Si replacing Ti at the Σ5 [001] tilt boundary with symmetric (210) boundary planes in NaCl-structure TiN, one segregated atom for every 0.80 nm² of boundary by RPBE (remark: not checked against measurements) → Rice-Wang change in work of separation per solute atom, solute at its most stable site on either fracture surface (negative if embrittling) -0.67 eV